Calculations on Cl substituting for S in W2SSeTe2 (P3m1) (1 in 4) with SOGGA (remark: doubtful: it includes the strain energy of another functional's geometry) yield a substitutional energy of 1.50 eV. With DD-r2SCANH, we obtain for BaPbTi₂O₆ (Amm2) a calculated largest energy gap near the Fermi level of 4.000 eV and a calculated E_gap (HOMO-LUMO) of 4.000 eV.